Calculated properties

* ε-Fe2N-type W2C: DFT (PBEsol) average volume per atom 12 Å³/atom
* PbPSe3, two-dimensional (2D) nanosheet, on the lattice of PbPTe3: DFT (PBEsol) valence band maximum below the vacuum level 5.7 eV
* NaAg (Fd-3m): PW91 density of electronic states g(E) within roughly 0.2 eV on either side of the Fermi level 0.302 states/eV per atom, average electron speed at the Fermi level 8.984 10⁵ m/s
* Co2Pd (P-3m1), -0.75% biaxial strain in the (0001) plane: DFT (PBE) net magnetic moment μ 1.2 μ_B/atom
* CaF2 (Fm-3m): RPBE bulk modulus B0 68 GPa [experiment: bulk modulus = 86 GPa (fluorite, equation of state)]
* Co3PdSi8 (Cmmm, No. 65): SevenNet-0 (machine-learned potential) Voigt–Reuss–Hill shear modulus 10.92 GPa, aggregate Young's modulus Y (VRH) 31.98 GPa
* Cd5PbS2Se4 (Cm, No. 8): r²SCAN+rVV10 (remark: doubtful) hole conductivity effective mass (directional harmonic mean) 0.916 m_0
* TaFeBa2O6 (P4/mmm, No. 123): revPBE (remark: not the ground state) net magnetic moment μ 0.4 μ_B/atom
* Mn2Ho3Si3 (Cmcm, No. 63): DFT (PBE) lattice parameter a 4.131 Å, b lattice parameter 10.69 Å, unit-cell edge length c 13.72 Å
* CdPbSe2 (P3m1, No. 156): PET-OMat-S (machine-learned potential) wavenumber of the lowest-lying optical phonon at the Brillouin zone centre (negative if imaginary) 20.87 cm⁻¹
* Cd2Pb8S5Te5 (Cm, No. 8): DFT (PBE) average volume per atom 31 Å³/atom
* NiCoVSi3 (R3m, No. 160): DFT (r2SCAN) density of electronic states g(E) within roughly 0.4 eV on either side of the Fermi level 0.497 states/eV per atom